DFT results

DD-PBE0 on r2SCAN geometries gives an excess Mo atom in non-crystalline Na2Si2O5 (charge +3, Fermi level at mid-gap, mean over cells' lowest sites) (remark: not checked against measurements; a learned potential made the glass) a solution energy (against a free Mo atom) of -4.46 eV. RPBE on rescaled r2SCAN geometries predicts that the bound He–vacancy pair, with the vacancy on the Os site, in OsAl [No. 221] (He next to 8 Al and 6 Os, including the vacancy's formation, He taken from He gas, removed Os referred to the pure element) (remark: not checked against measurements) has a solution energy (without zero-point energy) of 2.91 eV and a solution energy (with zero-point energy from r2SCAN) of 2.99 eV.